First-principles data

We ran PET-OMAD-S (machine-learned potential) on the rhombohedral In2SiS(11-20) surface [#160] (film 8.5 angstroms in thickness) and found that its surface energy is 0.42 J/m^2.
When the (101) surface of Zr2Au [I4/mmm] (9.4 Å film) is calculated with MACE-MPA-0 (machine-learned potential), the surface energy is 1.73 J/m^2.
We ran DFT (PBEsol) on the gamma-tin(II) fluoride(101) surface [#92] (film 8.6 angstroms in thickness) and found that its surface energy is 0.14 J/m^2.
When the orthorhombic tantala(010) surface [#65] (film 13.0 angstroms in thickness) is calculated with DFT (PBE) (remark: doubtful: it includes the strain energy of another functional's geometry), the surface energy is 0.61 J/m^2.
We ran r²SCAN+D3(BJ) on the (110) surface of beta-brass (CuZn) [#221] (film 6.3 angstroms in thickness) (remark: doubtful: it includes the strain energy of another functional's geometry) and found that its surface energy is 1.69 J/m^2.
When the monoclinic MgCdZn2O4(010) surface [#8] (film 5.1 angstroms in thickness) is calculated with DFT (PBE), the surface energy is 0.90 J/m^2.
We ran DFT (PBEsol) on the rhombohedral HfZr4Se10(10-11) surface [#166] (film 8.5 angstroms in thickness) and found that its surface energy is 0.16 J/m^2.
When the cubic Cs2PdF6(110) surface [#225] (film 12.6 angstroms in thickness) is calculated with PET-OMat-S (machine-learned potential), the surface energy is 0.13 J/m^2.